Computed values

compound & space group & case & method & result \\
\hline
rhombohedral Ag$_{6}$SiF$_{12}$(0001) & R-3 & top layer 3 F, then 3 F and 3 Ag & DFT (r2SCAN) & specific surface energy 0.21 J/m2 \\
orthorhombic YNbO$_{2}$(SeO$_{3}$)$_{2}$(010) & Cmce & top layer a half-occupied layer of O, then O & DFT (r2SCAN) & position of filled surface states above the valence band edge 0.88 eV; unoccupied surface-state position below the conduction band edge 0.80 eV; mean of the two principal surface stresses (tension positive) 0.9 N/m \\
BaS3 & P-421m & Cl on S's site, site 4e at 0.18 0.68 0.48 & r2SCAN+rVV10 with HSE06 band edges & number of singly occupied orbitals in the +1 charge state 0.00; number of singly occupied orbitals in the 0 charge state 1; number of singly occupied orbitals in the -1 charge state 0.00 \\
tetragonal LaNi$_{2}$Sn$_{2}$(103) & I4/mmm & top layer Ni, then Sn & DFT (r2SCAN) & mean of the two principal surface stresses (tension positive) -0.4 N/m \\
tetragonal SrAuZn$_{3}$(112) & I4mm & top layer Au, then SrZn$_{2}$ & DFT (r2SCAN) & work function φ 3.42 eV \\
rhombohedral InSiTe & R-3m & - & hybrid DFT (HSE06) & calculated band gap of the monolayer 1.53 eV \\
hexagonal ScMgAu$_{2}$Si$_{2}$(10-11) & P-6m2 & top layer a half-occupied layer of Au, then Si & DFT (r2SCAN) & work function φ 4.23 eV \\
cubic CaMn$_{7}$O$_{12}$ & - & neutral V$_\text{Ca}$, at the Ca-rich extreme & r2SCAN+U & defect formation energy 6.99 eV \\